Relaxed structures from a DFT study of In on Si's site at the Si core of the 90° Shockley partial in SiC (F-43m)

They can include metastable forms and reference structures, such as a clean host or a free molecule. Learned potentials proposed many of the starting structures, and made any amorphous part.

The defect in the dipole's cell (C288InSi287, charge -1), relaxed in r2SCAN:
576
Lattice="15.0888 -15.1411 0.0158 16.9147 15.1411 -0.0209 0 0 12.3218" pbc="T T T"
Si 17.465 -12.29 0.013
C 12.056 -10.418 0.01
Si 13.84 -9.784 0.01
C 8.443 -7.883 0.017
C 13.826 -7.891 0.007
Si 15.61 -7.259 0.006
Si 10.242 -7.242 0.006
C 15.646 -5.368 0.005
C 20.927 -5.376 0.006
Si 22.699 -4.781 0.022
Si 6.613 -4.683 0.012
Si 12.093 -4.72 0.003
Si 17.431 -4.736 0.003
C 22.752 -2.895 0.022
C 27.845 -2.914 0.006
C 6.552 -2.781 0.007
C 12.194 -2.834 0.001
Si 2.873 -2.197 0.009
Si 14.024 -2.202 0.001
C 2.593 -0.314 0.011
C 14.268 -0.319 0.002
In 10.551 0.375 0.025
C 16.264 2.207 -0.004
C 27.268 2.158 0.004
C 5.89 2.259 -0.003
Si 18.066 2.84 -0.007
Si 29.046 2.827 -0.008
Si 12.771 2.884 -0.005
C 18.147 4.732 -0.001
C 23.547 4.683 0.028
C 12.856 4.764 0.002
Si 25.351 5.332 0.004
Si 9.348 5.4 -0.009
Si 14.616 5.373 0
Si 19.945 5.355 0.003
C 9.338 7.256 -0.002
C 14.633 7.254 0.004
C 19.966 7.254 0.001
Si 11.104 7.857 0.019
Si 16.397 7.885 -0.002
Si 21.758 7.892 0.006
C 11.081 9.721 0.047
C 16.362 9.773 -0.006
C 21.738 9.795 -0.004
Si 12.827 10.357 0.004
Si 18.127 10.407 -0.008
C 18.028 12.294 -0.018
Si 6.086 0.375 0.058
Si 23.541 2.758 0.064
Si 24.522 -2.32 0.169
C 25.056 -0.497 0.605
C 26.59 -0.491 1.314
C 13.054 -12.938 1.545
Si 14.819 -12.301 1.549
C 14.741 -10.412 1.548
C 20.033 -10.367 1.534
Si 16.51 -9.777 1.548
C 11.131 -7.892 1.549
C 16.494 -7.889 1.545
C 21.775 -7.872 1.541
Si 12.933 -7.261 1.548
Si 18.263 -7.253 1.545
C 12.969 -5.364 1.548
C 18.293 -5.371 1.543
C 7.551 -5.3 1.549
Si 20.066 -4.751 1.545
Si 9.37 -4.665 1.524
Si 14.772 -4.734 1.545
C 20.149 -2.867 1.538
C 14.877 -2.843 1.545
C 9.416 -2.744 1.485
Si 16.69 -2.207 1.537
C 22.17 -0.378 1.487
C 16.927 -0.321 1.522
Si 3.454 0.325 1.544
Si 13.425 0.316 1.544
Si 18.751 0.31 1.495
Si 30.175 0.309 1.509
C 3.265 2.221 1.531
C 13.613 2.211 1.534
C 18.952 2.199 1.525
C 8.45 2.389 1.524
Si 15.397 2.84 1.534
Si 20.787 2.805 1.531
Si 4.993 2.899 1.529
Si 10.191 2.967 1.539
C 15.484 4.731 1.54
C 20.842 4.71 1.541
C 26.243 4.665 1.538
Si 6.698 5.411 1.519
Si 11.982 5.385 1.545
Si 17.264 5.363 1.538
C 17.286 7.255 1.539
C 22.666 7.252 1.549
Si 13.746 7.874 1.546
Si 19.067 7.887 1.539
C 13.714 9.752 1.547
C 19.037 9.78 1.534
Si 15.463 10.395 1.535
Si 20.818 10.425 1.535
C 15.37 12.28 1.522
Si 17.11 12.928 1.521
C 16.886 14.819 1.514
Si 11.133 -9.807 1.552
Si 23.546 -7.284 1.552
Si 7.544 -7.23 1.559
C 23.541 -5.436 1.559
Si 25.291 -4.833 1.625
C 3.816 -2.832 1.552
Si 21.922 -2.268 1.552
Si 26.965 -2.327 1.553
Si 11.338 -2.179 1.553
Si 5.595 -2.144 1.56
C 5.235 -0.291 1.57
Si 26.269 2.727 1.551
C 10.211 4.824 1.556
Si 22.651 5.33 1.566
C 11.989 7.251 1.557
C 25.263 -2.99 1.714
C 11.697 -0.371 1.681
Si 8.157 0.556 1.655
C 24.382 2.109 1.655
Si 23.918 0.235 1.867
C 9.109 -0.279 3.037
C 29.279 -0.337 3.009
Si 21.336 0.271 3.016
Si 27.403 0.265 2.962
C 15.718 -12.932 3.087
Si 17.472 -12.294 3.09
C 12.052 -10.427 3.088
C 17.398 -10.407 3.087
Si 13.838 -9.789 3.087
Si 19.153 -9.764 3.085
C 8.441 -7.887 3.096
C 13.827 -7.896 3.086
C 19.133 -7.889 3.084
Si 15.61 -7.262 3.085
Si 20.894 -7.268 3.084
Si 10.238 -7.237 3.088
C 15.648 -5.372 3.082
C 20.903 -5.411 3.085
C 10.26 -5.316 3.08
Si 22.668 -4.839 3.092
Si 12.087 -4.724 3.096
Si 17.432 -4.737 3.082
Si 6.652 -4.633 3.092
C 22.675 -3.013 3.088
C 27.849 -2.9 3.101
C 12.171 -2.844 3.11
C 17.535 -2.85 3.076
C 6.641 -2.668 3.089
Si 2.867 -2.202 3.086
Si 14.015 -2.2 3.088
Si 19.323 -2.222 3.074
Si 8.595 -2.1 3.058
C 2.615 -0.314 3.082
C 14.272 -0.313 3.094
C 19.543 -0.334 3.052
Si 0.824 0.317 3.069
Si 10.847 0.345 3.121
Si 16.082 0.319 3.075
Si 6.128 0.493 3.093
C 11.007 2.243 3.072
C 16.271 2.208 3.071
C 21.654 2.158 3.094
C 27.243 2.163 3.063
C 5.838 2.352 3.071
Si 18.074 2.838 3.069
Si 29.035 2.816 3.059
Si 12.775 2.851 3.077
Si 7.571 2.998 3.059
C 12.842 4.737 3.084
C 18.153 4.733 3.076
C 23.543 4.682 3.128
C 7.575 4.843 3.068
Si 25.351 5.327 3.086
Si 9.341 5.423 3.084
Si 14.611 5.36 3.08
Si 19.951 5.357 3.081
C 14.627 7.244 3.084
C 9.336 7.274 3.089
C 19.974 7.262 3.079
Si 11.107 7.855 3.103
Si 16.393 7.88 3.079
Si 21.77 7.905 3.084
C 11.091 9.708 3.129
C 16.359 9.768 3.075
C 21.762 9.826 3.075
Si 12.827 10.361 3.093
Si 18.123 10.404 3.072
C 18.024 12.291 3.062
Si 14.466 12.917 3.054
Si 23.529 2.759 3.184
Si 24.356 -2.344 3.266
C 23.843 -0.51 3.73
C 22.303 -0.497 4.402
Si 8.124 0.521 4.386
C 26.734 -0.378 4.547
C 13.04 -12.942 4.621
Si 14.813 -12.307 4.626
C 14.738 -10.417 4.627
C 20.031 -10.367 4.635
Si 11.151 -9.786 4.63
Si 16.508 -9.781 4.627
C 11.143 -7.882 4.625
C 16.491 -7.893 4.625
C 21.773 -7.864 4.63
Si 12.941 -7.261 4.627
Si 18.26 -7.257 4.623
Si 23.543 -7.271 4.642
Si 7.543 -7.231 4.637
C 12.98 -5.373 4.626
C 18.288 -5.377 4.623
C 23.542 -5.417 4.646
C 7.55 -5.302 4.633
Si 20.059 -4.763 4.623
Si 9.368 -4.667 4.632
Si 14.778 -4.737 4.622
C 20.135 -2.889 4.618
C 3.808 -2.835 4.62
C 14.889 -2.848 4.618
C 9.406 -2.746 4.641
Si 21.905 -2.323 4.609
Si 26.96 -2.27 4.631
Si 16.697 -2.207 4.616
Si 5.577 -2.134 4.621
C 5.197 -0.283 4.635
C 16.933 -0.321 4.61
Si 3.451 0.327 4.624
Si 13.431 0.331 4.644
Si 18.735 0.315 4.596
Si 30.156 0.307 4.57
C 3.26 2.223 4.618
C 13.633 2.219 4.619
C 18.942 2.205 4.613
C 8.443 2.352 4.586
Si 15.415 2.843 4.614
Si 20.769 2.82 4.618
Si 26.339 2.807 4.636
Si 4.988 2.896 4.617
Si 10.195 2.916 4.609
C 15.49 4.734 4.62
C 20.836 4.72 4.625
C 26.279 4.709 4.621
C 10.216 4.785 4.615
Si 22.644 5.341 4.648
Si 6.693 5.418 4.61
Si 11.983 5.375 4.627
Si 17.269 5.363 4.617
C 11.987 7.243 4.638
C 17.288 7.255 4.619
C 22.663 7.258 4.63
Si 13.747 7.869 4.626
Si 19.068 7.886 4.619
C 13.716 9.744 4.627
C 19.037 9.778 4.612
Si 15.463 10.396 4.614
Si 20.816 10.423 4.612
C 15.37 12.286 4.601
Si 17.112 12.93 4.6
C 16.888 14.821 4.583
Si 25.3 -4.821 4.684
C 25.277 -2.969 4.739
Si 11.304 -2.159 4.654
C 11.589 -0.273 4.706
C 24.556 2.143 4.74
Si 24.988 0.261 4.952
C 7.825 -0.291 6.05
Si 21.51 0.262 6.046
Si 8.326 -2.14 6.117
C 19.633 -0.336 6.097
C 29.362 -0.34 6.125
Si 16.095 0.319 6.146
Si 27.568 0.264 6.08
C 21.686 2.16 6.136
C 5.877 2.255 6.149
Si 7.587 2.949 6.122
C 7.574 4.806 6.141
C 18.034 12.299 6.144
Si 14.473 12.907 6.142
C 15.713 -12.931 6.168
Si 17.466 -12.292 6.168
C 12.056 -10.421 6.171
C 17.396 -10.403 6.168
Si 13.842 -9.788 6.17
Si 19.149 -9.747 6.164
C 8.443 -7.883 6.177
C 13.829 -7.898 6.167
C 19.136 -7.87 6.166
Si 15.612 -7.262 6.166
Si 10.244 -7.245 6.166
Si 20.902 -7.245 6.167
C 15.65 -5.372 6.164
C 20.924 -5.372 6.169
C 10.277 -5.337 6.156
Si 22.697 -4.777 6.183
Si 6.603 -4.691 6.171
Si 12.098 -4.728 6.16
Si 17.434 -4.736 6.162
C 22.751 -2.892 6.183
C 27.846 -2.914 6.167
C 6.527 -2.804 6.166
C 12.206 -2.839 6.156
C 17.541 -2.847 6.157
Si 2.881 -2.194 6.167
Si 14.039 -2.203 6.158
Si 19.336 -2.219 6.15
C 2.63 -0.308 6.181
C 14.308 -0.32 6.154
Si 0.823 0.318 6.158
Si 6.049 0.355 6.161
C 16.277 2.21 6.156
C 27.268 2.157 6.165
C 11.072 2.352 6.157
Si 18.074 2.842 6.153
Si 23.541 2.758 6.225
Si 29.047 2.826 6.154
Si 12.823 2.897 6.16
C 18.151 4.734 6.16
C 23.547 4.683 6.188
C 12.866 4.767 6.166
Si 25.351 5.331 6.165
Si 9.342 5.397 6.151
Si 14.627 5.377 6.162
Si 19.947 5.356 6.164
C 9.337 7.253 6.16
C 14.636 7.257 6.166
C 19.966 7.253 6.162
Si 11.102 7.856 6.18
Si 16.4 7.888 6.159
Si 21.755 7.889 6.167
C 11.081 9.721 6.208
C 16.364 9.775 6.156
C 21.732 9.789 6.156
Si 12.828 10.357 6.165
Si 18.129 10.41 6.152
Si 24.521 -2.319 6.33
Si 10.912 0.501 6.284
C 25.055 -0.496 6.766
Si 8.822 0.516 7.363
C 26.589 -0.491 7.475
C 9.42 -2.741 7.621
C 22.168 -0.377 7.649
C 8.448 2.332 7.645
C 13.056 -12.938 7.707
Si 14.821 -12.302 7.71
C 14.742 -10.414 7.71
C 20.03 -10.367 7.695
Si 11.133 -9.809 7.712
Si 16.51 -9.778 7.709
C 11.133 -7.895 7.708
C 16.494 -7.89 7.707
C 21.772 -7.87 7.702
Si 12.936 -7.268 7.705
Si 18.263 -7.253 7.707
Si 23.542 -7.28 7.709
Si 7.546 -7.23 7.72
C 12.977 -5.376 7.7
C 18.293 -5.37 7.705
C 23.539 -5.433 7.718
C 7.553 -5.299 7.708
Si 9.374 -4.665 7.674
Si 14.777 -4.738 7.703
Si 20.065 -4.749 7.708
C 20.148 -2.864 7.7
C 3.828 -2.814 7.715
C 14.889 -2.846 7.701
Si 21.922 -2.267 7.714
Si 26.965 -2.327 7.714
Si 11.353 -2.163 7.677
Si 16.7 -2.206 7.696
Si 5.615 -2.14 7.726
C 11.769 -0.31 7.703
C 16.946 -0.32 7.68
Si 3.489 0.34 7.721
Si 13.509 0.321 7.705
Si 18.761 0.311 7.656
Si 30.18 0.31 7.67
C 3.263 2.226 7.694
C 13.647 2.217 7.699
C 18.957 2.201 7.688
Si 26.269 2.727 7.712
Si 15.421 2.847 7.699
Si 20.79 2.806 7.693
Si 4.986 2.901 7.678
Si 10.201 2.953 7.689
C 15.494 4.736 7.702
C 20.844 4.711 7.702
C 26.243 4.665 7.699
C 10.217 4.805 7.699
Si 22.652 5.33 7.727
Si 6.693 5.413 7.675
Si 11.987 5.383 7.705
Si 17.271 5.368 7.7
C 11.988 7.249 7.717
C 17.29 7.26 7.701
C 22.667 7.253 7.71
Si 13.747 7.874 7.707
Si 19.07 7.892 7.7
C 13.714 9.752 7.709
C 19.042 9.787 7.696
Si 15.464 10.396 7.696
Si 20.824 10.433 7.695
C 15.373 12.282 7.684
Si 17.115 12.93 7.682
C 16.896 14.821 7.677
Si 25.29 -4.833 7.785
C 5.333 -0.255 7.771
C 24.381 2.109 7.816
C 25.262 -2.989 7.875
Si 23.917 0.235 8.029
C 9.117 -0.273 9.061
Si 27.402 0.265 9.121
C 12.052 -10.426 9.25
Si 13.838 -9.789 9.249
Si 19.153 -9.763 9.246
C 13.827 -7.896 9.248
C 19.133 -7.889 9.246
Si 15.61 -7.261 9.247
Si 20.894 -7.269 9.245
Si 10.239 -7.237 9.246
C 15.648 -5.371 9.245
C 20.902 -5.411 9.247
C 10.263 -5.316 9.233
Si 12.092 -4.73 9.234
Si 17.431 -4.736 9.244
C 22.674 -3.013 9.249
C 12.187 -2.854 9.226
C 17.535 -2.848 9.24
Si 2.876 -2.197 9.249
Si 14.031 -2.2 9.24
Si 19.323 -2.221 9.238
Si 8.617 -2.1 9.191
C 19.544 -0.332 9.217
C 29.277 -0.337 9.167
Si 0.832 0.32 9.233
Si 10.9 0.329 9.2
Si 16.107 0.319 9.237
Si 21.336 0.272 9.179
C 11.011 2.238 9.219
C 16.28 2.21 9.238
C 27.243 2.163 9.224
C 5.827 2.352 9.232
Si 18.079 2.84 9.233
Si 29.035 2.817 9.22
Si 12.783 2.851 9.236
Si 7.576 2.965 9.184
C 12.844 4.737 9.243
C 18.156 4.735 9.238
C 7.575 4.819 9.207
Si 25.351 5.328 9.247
Si 9.336 5.423 9.226
Si 14.614 5.361 9.242
Si 19.953 5.359 9.242
C 14.628 7.246 9.245
C 9.332 7.273 9.237
C 19.977 7.265 9.24
Si 16.395 7.882 9.24
Si 21.772 7.908 9.245
C 16.361 9.771 9.237
C 21.766 9.831 9.236
Si 18.127 10.408 9.234
C 18.031 12.297 9.225
Si 14.466 12.917 9.215
C 15.721 -12.93 9.251
Si 17.473 -12.291 9.255
C 17.399 -10.406 9.25
C 8.442 -7.886 9.257
Si 22.667 -4.839 9.253
Si 6.658 -4.633 9.253
C 27.848 -2.901 9.261
C 6.654 -2.667 9.251
C 2.638 -0.307 9.252
C 14.317 -0.315 9.253
C 21.654 2.159 9.257
Si 23.53 2.759 9.346
C 23.544 4.682 9.289
Si 11.105 7.854 9.261
C 11.09 9.707 9.289
Si 12.827 10.361 9.254
Si 24.355 -2.344 9.427
Si 6.034 0.501 9.371
C 23.842 -0.51 9.892
Si 8.144 0.534 10.404
C 22.302 -0.498 10.564
C 11.673 -0.367 10.676
C 26.733 -0.379 10.707
Si 30.151 0.307 10.726
C 8.43 2.349 10.716
Si 10.181 2.947 10.748
C 10.203 4.809 10.75
C 16.881 14.821 10.736
C 13.039 -12.941 10.782
Si 14.812 -12.305 10.788
C 14.737 -10.415 10.79
C 20.035 -10.365 10.797
Si 11.151 -9.784 10.791
Si 16.507 -9.779 10.79
C 11.142 -7.878 10.786
C 16.49 -7.892 10.788
C 21.777 -7.872 10.786
Si 12.939 -7.256 10.787
Si 18.26 -7.256 10.786
Si 23.546 -7.275 10.799
Si 7.545 -7.23 10.798
C 12.975 -5.364 10.782
C 18.287 -5.377 10.785
C 23.543 -5.42 10.805
C 7.554 -5.3 10.794
Si 20.059 -4.764 10.785
Si 25.3 -4.822 10.844
Si 9.374 -4.667 10.785
Si 14.775 -4.734 10.784
C 20.134 -2.89 10.781
C 3.819 -2.826 10.785
C 14.884 -2.845 10.783
C 9.424 -2.745 10.781
Si 21.904 -2.325 10.772
Si 26.96 -2.27 10.791
Si 11.337 -2.185 10.769
Si 16.694 -2.205 10.781
Si 5.595 -2.139 10.791
C 16.931 -0.32 10.782
Si 3.442 0.333 10.814
Si 13.429 0.318 10.784
Si 18.733 0.315 10.764
C 3.265 2.226 10.786
C 13.617 2.211 10.781
C 18.942 2.205 10.777
Si 15.403 2.84 10.778
Si 20.769 2.821 10.781
Si 26.339 2.807 10.797
Si 4.991 2.906 10.787
C 15.486 4.732 10.781
C 20.836 4.721 10.787
C 26.279 4.71 10.782
Si 22.645 5.342 10.809
Si 6.702 5.407 10.762
Si 11.977 5.377 10.784
Si 17.267 5.362 10.779
C 11.986 7.245 10.797
C 17.288 7.255 10.78
C 22.665 7.26 10.79
Si 13.746 7.869 10.787
Si 19.069 7.887 10.78
C 13.716 9.744 10.787
C 19.04 9.782 10.774
Si 15.462 10.396 10.775
Si 20.821 10.426 10.774
C 15.369 12.285 10.761
Si 17.11 12.93 10.76
C 25.277 -2.97 10.9
C 5.213 -0.276 10.855
C 24.556 2.143 10.901
Si 24.987 0.261 11.113
C 8.055 -0.252 12.157
Si 21.508 0.262 12.208
Si 27.567 0.264 12.24
C 15.711 -12.93 12.329
C 17.398 -10.401 12.33
Si 19.152 -9.745 12.328
C 19.138 -7.87 12.326
Si 20.906 -7.25 12.326
C 10.273 -5.332 12.319
C 17.537 -2.847 12.321
Si 19.333 -2.22 12.313
Si 8.371 -2.141 12.281
C 19.63 -0.337 12.262
C 29.36 -0.34 12.284
Si 0.804 0.317 12.314
Si 16.069 0.318 12.314
C 21.686 2.16 12.297
C 10.995 2.464 12.306
Si 7.6 2.95 12.291
C 7.582 4.805 12.299
Si 14.471 12.907 12.302
